DFT results

Within r2SCAN, a Ga atom (bonded to 4 O; 3.11 Å from the defect) at an O vacancy holding two H (charge 0; as two H on metals; the missing O was bonded to 2 In and 2 Zn; nearest metals In at 2.0 Å, Zn at 2.2 Å, In at 2.3 Å, Zn at 2.5 Å and Zn at 3.5 Å) in amorphous InGaZnO4 of low density (5.53 g/cm³) (remark: not checked against measurements; a learned potential made the glass; with the core hole its sign may differ) is found to have an initial-state gallium 1s core-electron binding energy minus its mean value in the film without defects of -0.05 eV and an initial-state contribution to the Ga 1s binding energy shift, referenced to the same atom with no defect present of 0.15 eV.
Within transition-state theory on ωB97M-V//r2SCAN+rVV10, the reaction O-H* + RuCp2 → O-Ru(C5H5)* + CpH (RuCp2 = bis(cyclopentadienyl)ruthenium) at a full inhibitor layer of bis(dimethylamino)dimethylsilane (bound by SiMe2(NMe2)2 + H* → SiC4H12N* + C2H7N; 0.7 per nm²) on model SiOCH: methylated a-SiO2, 2.8 Si-CH3 nm⁻², 1.4 OH nm⁻² (10 Pa gas pressure, 1.45 nm² cell) (remark: not checked against measurements; one patch of a glass that a learned potential made; the slab may have a lower form; with estimated vibrations) is found to have an Arrhenius parameter E_a for the rate constant from the adsorbed state at 250 °C of 2.74 eV, a log10 k_fwd (k_fwd in s⁻¹, adsorbed reactant) at 250 °C of -14.3, a log10 of the back-reaction rate constant in s⁻¹ at 250 °C of 6.0, an Arrhenius activation energy for product desorption into the gas phase at 250 °C of 1.22 eV, a log10 of the desorption rate constant of the gaseous product in s⁻¹ at 250 °C of 6.8 and a log10 of the reactive uptake coefficient at 250 °C of -25.1.